Computed values

[r2SCAN] As substituting for Si at the TaSi2(10-10)/Si(001) interface, 0.56×10¹⁴ atoms/cm² (remark: an idealized interface; this method failed its lab check): Schottky barrier height change for electrons relative to the clean interface = 0.00 eV
[r2SCAN] CaF2/Si(111) heterojunction with B replacing an interfacial Si atom, 1.95×10¹⁴ atoms/cm² (remark: an idealized interface; this method failed its lab check): energy with respect to the main interfacial site when replacing Si in the silicon interior = -0.04 eV, relative energy ΔE (Si site, Si atomic layer 6, main interface site = 0) = -0.04 eV, substitutional impurity energy in the third atomic plane of silicon, referenced to the principal interface site = 0.00 eV, energy at the substitutional site in the second Si atomic layer relative to the main interface site = 0.31 eV, relative energy when substituting for Si in the first Si atomic layer (main interface site = 0) = 0.44 eV
[r2SCAN+rVV10] Fm-3m Li2Te(111) on top of Cmcm La3TaO7(110): work of interfacial separation = 1.24 J m⁻², smallest cross-interface atomic separation = 1.86 Å, interface dipole potential = 1.40 eV
[r2SCAN+rVV10] P4/nmm ZrSiS(001) on top of P-4m2 InGaP2(001) [zincblende (100)]: smallest cross-interface atomic separation = 2.67 Å, interface dipole potential = -0.36 eV
[r2SCAN+rVV10] Fd-3m La2Zr2O7(110) on top of Pnma GaO2H(100): work of interfacial separation = 0.71 J m⁻², smallest cross-interface atomic separation = 0.99 Å, interface dipole potential = -0.96 eV
[r2SCAN+rVV10] P42/nmc ZrO2(101) on top of P-3m1 CaZn2As2(0001): work of interfacial separation = 0.72 J m⁻², smallest cross-interface atomic separation = 2.03 Å, interface dipole potential = -0.45 eV
[r2SCAN with HSE06 band edges] crystalline HfN/amorphous ZrO2 gate stack, interfacial oxygen 7 nm⁻² (remark: a learned potential made the glass; doubtful): p-SBH = 3.809 eV
[HSE06 + SOC] AlxGa1−xN (x = 0.1875)/AlN heterojunction (substrate: AlN(0001)): conduction band offset of AlN with respect to Al0.1875Ga0.8125N = 1.219 eV, computed energy gap of Al0.1875Ga0.8125N = 3.693 eV, computed energy gap of AlN = 5.636 eV
[r2SCAN] V3Si on Si(001), with Ag segregation: interfacial energy γ = 1.22 J m⁻²
[r2SCAN+rVV10] K(110) on CaF2(111) (remark: this method failed a lab check: a work of adhesion's change between two substrates): work of separation (WoS) = 0.16 J m⁻², work of adhesion Wad (at most 2γ_metal) = 0.16 J m⁻², wetting angle = 77 deg
[HSE06 + SOC] AlxGa1−xN (x = 0.125)/GaN heterojunction (substrate: GaN(0001)): conduction band offset of GaN with respect to Al0.125Ga0.875N = -0.128 eV, computed energy gap of Al0.125Ga0.875N = 3.466 eV, computed energy gap of GaN = 3.223 eV
[r2SCAN+rVV10] I41/amd HfSiO4(101) on top of 1L MoS2 (remark: this method missed its lab check): bulk-crystal DC dielectric constant of the film material in the thickness direction = 11.4, bulk high-frequency dielectric constant of the film material along the film normal = 3.77
[r2SCAN+rVV10] F-43m AlSb(100) on F-43m GaSb(100), fit 2: valence band offset of AlSb with respect to GaSb = -0.46 eV; vs expt.: the interface of GaSb with AlSb: valence band offset = 0.4 eV (in size, superlattice, photoemission)
[r2SCAN+rVV10 with HSE06 band edges] Fm-3m MgS(100)/Fm-3m HfO2(111): valence band offset of MgS with respect to HfO2 = 1.81 eV, conduction band offset of MgS with respect to HfO2 = 0.21 eV
[r2SCAN with HSE06 band edges] Ag on GaAs(110) (remark: this method failed a lab check: a barrier's change between two contacts on one III–V crystal; this method failed a lab check: a barrier's change between two nitrides or other such compounds on Si or Ge): n-SBH = 0.73 eV, p-SBH = 0.50 eV; vs expt.: Ag on GaAs: Schottky barrier for electrons = 0.88 eV (n-type, typical value), Schottky barrier for holes = 0.63 eV (300 K)
[r2SCAN+rVV10] P63/mmc Ti(0001) on top of Fd-3m NdPt2(111): work of interfacial separation = 3.57 J m⁻², smallest cross-interface atomic separation = 2.44 Å, work function of Ti minus that of NdPt2 = 0.49 eV